B2F8Pb (C2/m) was studied in r2SCAN shifted to the HSE06 gap + spin-orbit coupling, where its n(0) equals 1.52, its clamped-ion dielectric permittivity ε(∞) equals 2.32, its optical constant n at 589 nm equals 1.54, its optical birefringence (λ → ∞) equals 0.013, its optical anisotropy Δn (589 nm) equals 0.013 and its Abbe value equals 66.